Calculations on the etch reaction 1/2 Ga2O3(s) + 3 HCl(g) + 2 THF(g) → GaCl3(THF)2(g) + 1.5 H2O(g) of bulk Ga2O3 in C2/m with HSE06-D3(BJ)//r2SCAN+rVV10 (remark: only r2SCAN+rVV10 has a lab check's verdict) yield an overall reaction energy per removed atom of -1.73 eV.
With RPBE//r2SCAN+rVV10, we obtain for the etch reaction CoO(s) + 2 HCl(g) + pyridine(g) → CoCl2(py)(g) + H2O(g) (py = pyridine) of solid CoO in Fm-3m (remark: only r2SCAN+rVV10 has a lab check's verdict) an overall reaction energy per removed atom of -1.45 eV.
With RPBE//r2SCAN+rVV10, we obtain for the reaction Ni* + 2 Cl* + 2 C2H6(g) → Ni(C2H5)2(g) + 2 HCl(g) at the added Ni atom (originally bonded to 4 Cl) on NiCl2(10-14) with one added NiCl2 unit (1.44 nm² cell) (remark: r2SCAN+rVV10 missed its lab check on which materials etch; its electronic state is in doubt) an overall reaction energy per removed atom of 3.04 eV.
Calculations on the etch reaction CaF2(s) + PMe3(g) → CaF2(PMe3)(g) of bulk CaF2 in Fm-3m with RPBE//r2SCAN+rVV10 (remark: only r2SCAN+rVV10 has a lab check's verdict) yield an overall reaction energy per removed atom of 2.57 eV.
Calculations on the reaction Zn* + 2 F* + 2 H(Me2amd)(g) → Zn(Me2amd)2(g) + 2 HF(g) (Me2amd = N,N'-dimethylacetamidinate) at the added Zn atom (originally bonded to 5 F) on ZnF2(110) with one added ZnF2 unit (1.65 nm² cell) with ωB97M-V//r2SCAN+rVV10 (remark: r2SCAN+rVV10 missed its lab check on which materials etch) yield an overall reaction energy per removed atom of 2.37 eV.
With HSE06-D3(BJ)//r2SCAN+rVV10, we obtain for the reaction Sn* + 4 F* + SiBr4(g) → Sn vacancy + SnF3Br(g) + SiFBr3(g) at a top Sn atom (originally bonded to 5 O and 1 F) on SnO₂(110) (rutile, fluorinated, F coverage 9.3 nm⁻²) (1.29 nm² surface cell) (remark: r2SCAN+rVV10 missed its lab check on which materials etch; sensitive to the slab's thickness) an overall reaction energy per removed atom of 4.62 eV.
Calculations on the etch reaction LaCl3(s) + CH3OH(g) → LaCl2(OCH3)(g) + HCl(g) of bulk LaCl3 in P63/m with RPBE//r2SCAN+rVV10 (remark: only r2SCAN+rVV10 has a lab check's verdict) yield an overall reaction energy per removed atom of 1.90 eV.
Calculations on the reaction Cu* + 2 Cl* + PEt3(g) → Cu vacancy + CuCl2(PEt3)(g) at a top Cu atom (originally bonded to 4 Cl) on CuCl2(001) (1.67 nm² cell) with HSE06-D3(BJ)//r2SCAN+rVV10 (remark: not checked against measurements; a lower magnetic state may exist; its electronic state is in doubt) yield an overall reaction energy per removed atom of 1.66 eV.
Calculations on the reaction Ni* + 2 CH3COOH(g) → Ni(CH3COO)2(g) + H2(g) at the added Ni atom (originally bonded to 3 Ni) on adatom-bearing Ni(111) (1.30 nm² surface cell) with RPBE//r2SCAN+rVV10 (remark: not checked against measurements; a structure isn't fully relaxed; another spin state is close in energy) yield an overall reaction energy per removed atom of 0.30 eV.
With ωB97M-V//r2SCAN+rVV10, we obtain for the etch reaction 1/2 Y2O3(s) + 3 CH3COOH(g) → Y(CH3COO)3(g) + 1.5 H2O(g) of solid Y₂O₃ in Ia-3 (remark: only r2SCAN+rVV10 has a lab check's verdict) an overall reaction energy per removed atom of 0.42 eV.
With rev-vdW-DF2//r2SCAN+rVV10, we obtain for the etch reaction MnCl2(s) + PEt3(g) → MnCl2(PEt3)(g) of bulk MnCl2 in R-3m (remark: only r2SCAN+rVV10 has a lab check's verdict) an overall reaction energy per removed atom of 0.73 eV.
Calculations on the reaction Hf* + 4 F* + 2 CF3COOH(g) → Hf vacancy + HfF2(CF3COO)2(g) + 2 HF(g) at a top Hf atom (originally bonded to 6 F; already out on the surface, 6.3 Å from its lattice site) on fluorinated m-HfO₂(-111) with 18.3 F/nm² (rebuilt surface, 1.31 nm² simulation cell) with rev-vdW-DF2//r2SCAN+rVV10 (remark: r2SCAN+rVV10 missed its lab check on which materials etch; the surface has many rebuilt forms, and lower ones may exist; the surface is metastable, as it has a lower form) yield an overall reaction energy per removed atom of 2.52 eV.
Calculations on the reaction Sn* + 4 F* + 4 NH3(g) → Sn vacancy + Sn(NH2)4(g) + 4 HF(g) at a top Sn atom (originally bonded to 6 F) on (001) surface of SnF₄ (1.65 nm² surface cell) with HSE06-D3(BJ)//r2SCAN+rVV10 (remark: r2SCAN+rVV10 missed its lab check on which materials etch) yield an overall reaction energy per removed atom of 5.95 eV.
Calculations on the etch reaction FeF3(s) + 3 HCl(g) → FeCl3(g) + 3 HF(g) of solid FeF₃ in R-3c with r2SCAN+rVV10 yield an overall reaction energy per removed atom of 1.98 eV.
Calculations on the etch reaction ZnCl2(s) + 2 HI(g) → ZnI2(g) + 2 HCl(g) of solid ZnCl₂ in Pna21 with r2SCAN+rVV10 yield an overall reaction energy per removed atom of 1.09 eV.
Calculations on the reaction Hf* + 4 F* + Ga(NMe2)3(g) → Hf vacancy + HfF3(NMe2)(g) + GaF(NMe2)2(g) at a top Hf atom (originally bonded to 6 F) on HfOF₂ in the amorphous phase (1.39 nm² surface cell) with ωB97M-V//r2SCAN+rVV10 (remark: r2SCAN+rVV10 missed its lab check on which materials etch; one site of one small amorphous model) yield an overall reaction energy per removed atom of 3.46 eV.